{"compound": "saddle point for S migration into the Ru(10-10) surface", "system": "1.4 S atoms/nm², between the most stable surface site and the most stable site 2.15–4.3 Å below the surface", "method": "rev-vdW-DF2", "remark": "the saddle leads to a state with a displaced host atom", "maximum displacement of the host atoms [Å]": 0.96, "host strain energy E_strain [eV]": 4.14}
{"compound": "subsurface interstitial S under the stepped Rh(211) surface", "system": "1.4 S atoms/nm², most stable site up to 2.15 Å deep", "method": "rev-vdW-DF2", "remark": "a host atom moved far off its site", "maximum displacement of the host atoms [Å]": 1.49, "host strain energy E_strain [eV]": 2.72}
{"compound": "transition state for diffusion of N into the Al-terminated γ-TiAl(110) surface", "system": "indices of the four-atom cell, the most weakly bound atom of an adsorbed layer of 4.4 N atoms/nm² (3 per cell), with the others left on the surface, between its most stable site up to 2.15 Å deep and that 2.15 to 5 Å deep", "method": "rev-vdW-DF2", "largest shift in a host atom's position caused by all nitrogen atoms in the cell [Å]": 0.41, "lattice distortion energy of the host per cell, induced by all N atoms together [eV]": 1.13}
{"compound": "atomic N on the Si-terminated C49-TiSi2(021) surface", "system": "axes a < c < b, 1.2 N atoms/nm², most stable site", "method": "rev-vdW-DF2", "remark": "the real surface would probably be partly covered by its own adatoms", "maximum displacement of the host atoms [Å]": 0.12, "host strain energy E_strain [eV]": 0.16}
{"compound": "transition-state structure for H diffusing into Ti5Si3(0001) (Si/Ti termination)", "system": "H at 2.1 at./nm², between its strongest binding sites on the surface and within 2.15 Å below it", "method": "rev-vdW-DF2", "maximum displacement of the host atoms [Å]": 0.07, "host strain energy E_strain [eV]": 0.04}
{"compound": "subsurface interstitial N under the Sc-terminated ScSi(010) surface", "system": "axes c < a < b, the most weakly bound atom of an adsorbed layer of 10.3 N atoms/nm² (6 per cell), with the others left on the surface, most stable site up to 2.15 Å deep", "method": "rev-vdW-DF2", "largest shift in a host atom's position caused by all nitrogen atoms in the cell [Å]": 0.94, "lattice distortion energy of the host per cell, induced by all N atoms together [eV]": 4.39}
{"compound": "Mo(111) with subsurface interstitial N", "system": "least strongly bound atom of the N adlayer (9.7 nm⁻², 5 per cell), lowest-energy site at a depth of 2.15 to 4.3 Å, other adatoms remaining on the surface", "method": "rev-vdW-DF2", "remark": "the layer reconstructs the surface, and other reconstructions may be lower", "largest shift in a host atom's position caused by all nitrogen atoms in the cell [Å]": 1.56, "lattice distortion energy of the host per cell, induced by all N atoms together [eV]": 5.19}
{"compound": "the transition state for diffusion of F into the Si-terminated hexagonal MoSi2(10-11) surface", "system": "the most weakly bound atom of an adsorbed layer of 5.6 F atoms/nm² (4 per cell), with the others left on the surface, between its most stable site on the surface and that up to 2.15 Å deep", "method": "rev-vdW-DF2", "remark": "the saddle leads to a state with another adatom moved", "largest shift in a host atom's position caused by all fluorine atoms in the cell [Å]": 0.89, "lattice distortion energy of the host per cell, induced by all F atoms together [eV]": 3.44}
{"compound": "Cu(100) with subsurface interstitial B", "system": "energetically most favourable site up to 2.15 Å into the slab, at 1.7 B atoms per square nanometre", "method": "rev-vdW-DF2", "remark": "a host atom moved far off its site; metastable, as a structure with a displaced host atom lies lower", "maximum displacement of the host atoms [Å]": 1.32, "host strain energy E_strain [eV]": 1.02}
{"compound": "atomic nitrogen adsorbed on the silicon-terminated (10-12) surface of NbSi2", "system": "N at its most stable site, 1.0 atoms/nm²", "method": "rev-vdW-DF2", "maximum displacement of the host atoms [Å]": 0.75, "host strain energy E_strain [eV]": 0.56}
{"compound": "saddle point for F migration into the Pd(111) surface", "system": "1.7 F atoms/nm², between the most stable surface site and the most stable site 2.15–4.3 Å below the surface", "method": "rev-vdW-DF2", "remark": "the saddle leads to a state with a displaced host atom", "maximum displacement of the host atoms [Å]": 4.07, "host strain energy E_strain [eV]": 4.02}
{"compound": "subsurface interstitial H in the TiN(100) slab", "system": "least strongly bound atom of the H adlayer (9.8 nm⁻², 7 per cell), lowest-energy site at a depth of 2.15 to 4.3 Å, other adatoms remaining on the surface", "method": "rev-vdW-DF2", "largest shift in a host atom's position caused by all hydrogen atoms in the cell [Å]": 0.24, "lattice distortion energy of the host per cell, induced by all H atoms together [eV]": 1.29}
{"compound": "transition state of F penetration into the Si-terminated tetragonal WSi2(112) surface", "system": "most weakly bound F adatom at a coverage of 4.8 atoms/nm² (4 per cell), the rest remaining adsorbed, between its most stable surface site and its most stable subsurface site within 2.15 Å of the surface", "method": "rev-vdW-DF2", "remark": "the saddle leads to a state with another adatom moved", "largest shift in a host atom's position caused by all fluorine atoms in the cell [Å]": 2.38, "lattice distortion energy of the host per cell, induced by all F atoms together [eV]": 3.53}
{"compound": "B adsorbate on a ferromagnetic Ni(100) slab", "system": "B at its most stable site, 1.8 atoms/nm²", "method": "rev-vdW-DF2", "maximum displacement of the host atoms [Å]": 0.13, "host strain energy E_strain [eV]": 0.20}
{"compound": "the transition state for diffusion of B into the Si-terminated PtSi(011) surface", "system": "axes b < a < c, 1.3 B atoms/nm², between its most stable site up to 2.37 Å deep and that 2.37 to 4.73 Å deep", "method": "rev-vdW-DF2", "maximum displacement of the host atoms [Å]": 0.72, "host strain energy E_strain [eV]": 2.16}
{"compound": "atomic B on the Nb(110) surface", "system": "1.6 B atoms/nm², most stable site", "method": "rev-vdW-DF2", "maximum displacement of the host atoms [Å]": 0.44, "host strain energy E_strain [eV]": 0.81}